the reaction Ir(EtCp)(chd)(g) + 1/12 CH3OH(g) → Ir(s) + 13/6 chd(g) + 1/12 CO(g), chd: 1,3-cyclohexadiene
functional: r²SCAN+rVV10//rev-vdW-DF2
remark: this method missed its lab check, putting depositions too far uphill
reaction energy (electronic): 0.28 eV
free energy of reaction, ΔGr, at 200 °C and a partial pressure of 1 bar for each gas: -0.72 eV
free energy of reaction, ΔGr, at 300 °C and a partial pressure of 1 bar for each gas: -0.91 eV
free energy of reaction, ΔGr, at 400 °C and a partial pressure of 1 bar for each gas: -1.10 eV

reaction Co(EtCp)2(g) + 28 N2O(g) → Co(s) + 14 CO2(g) + 9 H2(g) + 28 N2(g)
functional: optB88-vdW//rev-vdW-DF2
remark: this method missed its lab check, putting depositions too far uphill
reaction energy (electronic): -65.21 eV
free energy of reaction, ΔGr, at 200 °C and a partial pressure of 1 bar for each gas: -82.63 eV
free energy of reaction, ΔGr, at 300 °C and a partial pressure of 1 bar for each gas: -85.67 eV
free energy of reaction, ΔGr, at 400 °C and a partial pressure of 1 bar for each gas: -88.78 eV

reaction Ni(iPr-dad)2(g) + 1/2 CH3OH(g) + 12 O2(g) → Ni(s) + 12 CO2(g) + 4 HCN(g) + 1/2 CO(g) + 15 H2(g), iPr-dad: 1,4-diisopropyl-1,4-diazabutadiene
functional: rev-vdW-DF2
remark: this method missed its lab check, putting depositions too far uphill
reaction energy (electronic): -36.53 eV
free energy of reaction, ΔGr, at 200 °C and a partial pressure of 1 bar for each gas: -50.71 eV
free energy of reaction, ΔGr, at 300 °C and a partial pressure of 1 bar for each gas: -53.05 eV
free energy of reaction, ΔGr, at 400 °C and a partial pressure of 1 bar for each gas: -55.42 eV

the reaction 2 Ni(iPr-amd)2(g) + 1/2 Si2Cl6(g) + 15/2 H2(g) → Ni2Si(s) + 4 CH3CH(CH3)NCHCH3(g) + 4 CH3CHCH2(g) + 3 HCl(g) + 4 NH3(g), iPr-amd: N,N'-diisopropylacetamidinate
functional: rev-vdW-DF2
remark: this method missed its lab check, putting depositions too far uphill
reaction energy (electronic): -0.02 eV
free energy of reaction, ΔGr, at 200 °C and a partial pressure of 1 bar for each gas: -4.94 eV
free energy of reaction, ΔGr, at 300 °C and a partial pressure of 1 bar for each gas: -6.06 eV
free energy of reaction, ΔGr, at 400 °C and a partial pressure of 1 bar for each gas: -7.13 eV

reaction Rh(C2H4)2(acac)(g) + 13/2 H2(g) → Rh(s) + 2 CO(g) + 7 CH4(g), acac: acetylacetonate
functional: rev-vdW-DF2
remark: this method missed its lab check, putting depositions too far uphill
reaction energy (electronic): -4.59 eV
free energy of reaction, ΔGr, at 200 °C and a partial pressure of 1 bar for each gas: -5.45 eV
free energy of reaction, ΔGr, at 300 °C and a partial pressure of 1 bar for each gas: -5.76 eV
free energy of reaction, ΔGr, at 400 °C and a partial pressure of 1 bar for each gas: -6.05 eV

reaction MoOCl4(g) + Si2Cl6(g) + 6 H2(g) → MoSi2(s) + 10 HCl(g) + H2O(g)
functional: optB88-vdW//rev-vdW-DF2
remark: this method missed its lab check, putting depositions too far uphill
reaction energy (electronic): 4.69 eV
free energy of reaction, ΔGr, at 200 °C and a partial pressure of 1 bar for each gas: 2.64 eV
free energy of reaction, ΔGr, at 300 °C and a partial pressure of 1 bar for each gas: 2.18 eV
free energy of reaction, ΔGr, at 400 °C and a partial pressure of 1 bar for each gas: 1.73 eV

reaction ZrCpCl3(g) + Si2H6(g) → ZrSi2(s) + CpH(g) + H2(g) + 3 HCl(g)
functional: RPBE//rev-vdW-DF2
remark: this method missed its lab check, putting depositions too far uphill
reaction energy (electronic): 3.27 eV
free energy of reaction, ΔGr, at 200 °C and a partial pressure of 1 bar for each gas: 1.59 eV
free energy of reaction, ΔGr, at 300 °C and a partial pressure of 1 bar for each gas: 1.26 eV
free energy of reaction, ΔGr, at 400 °C and a partial pressure of 1 bar for each gas: 0.93 eV

the reaction 5 Ti(CH3CH(CH3)O)4(g) + 3 SiH4(g) → Ti5Si3(s) + 20 CH3C(CH3)O(g) + 16 H2(g)
functional: r²SCAN+rVV10//rev-vdW-DF2
remark: this method missed its lab check, putting depositions too far uphill
reaction energy (electronic): 32.06 eV
free energy of reaction, ΔGr, at 200 °C and a partial pressure of 1 bar for each gas: 8.22 eV
free energy of reaction, ΔGr, at 300 °C and a partial pressure of 1 bar for each gas: 4.02 eV
free energy of reaction, ΔGr, at 400 °C and a partial pressure of 1 bar for each gas: -0.19 eV